tetragonal Cs$_2$BaSnBr$_2$Cl$_4$ (I4/mmm) (lattice fixed to that of Cs$_2$PbSnBr$_2$Cl$_4$) was studied in DFT-r2SCAN, where its mean distance to the nearest neighbour equals 3.017 Å and its mean distance from the Ba site to its 6 nearest neighbours equals 2.941 Å.
Within DFT-PBEsol, monoclinic GeZrO$_4$ (Pc) (lattice fixed to that of HfZrO$_4$) is found to have a mean distance to the nearest neighbour of 1.926 Å and a mean distance from the Ge site to its 7 nearest neighbours of 2.144 Å.
rhombohedral ScBi$_2$SbTe$_6$ (R3m) (+2.4% (0001) biaxial strain, out-of-plane dimension fixed) was studied in PBE+D3(BJ), where its mean distance to the nearest neighbour equals 3.038 Å, its shortest distance from Sb to its first shell of neighbours equals 3.015 Å and its longest distance from Sb to its first shell of neighbours equals 3.207 Å.
monoclinic ScIn$_4$GaN$_6$ (C2/m) (-2.4% (001) biaxial strain, out-of-plane dimension fixed) was studied in DFT-PBEsol, where its mean distance to the nearest neighbour equals 2.196 Å, its shortest distance from In to its first shell of neighbours equals 2.236 Å and its longest distance from In to its first shell of neighbours equals 2.323 Å.
Within DFT (LDA), rhombohedral Mn$_3$FeSi$_4$ (R3) (shear strain of +4.5% between the [0001] and [11-20] directions) is found to have a mean distance to the nearest neighbour of 2.243 Å, a shortest distance from Mn to its first shell of neighbours of 2.231 Å and a longest distance from Mn to its first shell of neighbours of 2.781 Å.
cubic VPtSi (F-43m) (lattice fixed to that of VNiSi) was studied in DFT-PBEsol, where its mean distance to the nearest neighbour equals 2.347 Å and its mean distance from the Pt site to its 8 nearest neighbours equals 2.347 Å.
monoclinic ordered ZnIn$_{0.5}$Al$_{1.5}$O$_4$ (Cm) (-4.5% (100) biaxial strain, out-of-plane dimension fixed) was studied in DFT-PBE, where its mean distance to the nearest neighbour equals 1.875 Å, its shortest distance from Al to its first shell of neighbours equals 1.746 Å and its longest distance from Al to its first shell of neighbours equals 1.977 Å.
Within DFT-PBE, orthorhombic Ni$_2$Ag$_3$Cu$_2$Ga (Pmmm) (-3% (001) biaxial strain, out-of-plane dimension fixed) is found to have a mean distance to the nearest neighbour of 2.582 Å, a shortest distance from Cu to its first shell of neighbours of 2.590 Å and a longest distance from Cu to its first shell of neighbours of 2.701 Å.
Within DFT-r2SCAN, orthorhombic zinc tin nitride (Ima2) (lattice fixed to that of ZnGeN$_2$) is found to have a mean distance to the nearest neighbour of 1.918 Å and a mean distance from the Sn site to its 4 nearest neighbours of 1.977 Å.
MgCo2O4 (Pmmn) (-3.6% biaxial strain in the (100) plane, other dimensions held) was studied in DFT-r2SCAN, where its mean distance to the nearest neighbour equals 1.880 Å, its shortest distance from Mg to its first shell of neighbours equals 1.977 Å and its longest distance from Mg to its first shell of neighbours equals 2.109 Å.
In3GaP2As2 (Cm) (+1% uniaxial strain along [010], other dimensions held) was studied in DFT-r2SCAN, where its mean distance to the nearest neighbour equals 2.492 Å, its shortest distance from In to its first shell of neighbours equals 2.554 Å and its longest distance from In to its first shell of neighbours equals 2.649 Å.
monoclinic GaB$_4$P$_5$ (Cm) (shear strain of +1.2% between the [001] and [010] directions) was studied in DFT-PBE, where its mean distance to the nearest neighbour equals 2.009 Å, its shortest distance from B to its first shell of neighbours equals 1.961 Å and its longest distance from B to its first shell of neighbours equals 2.029 Å.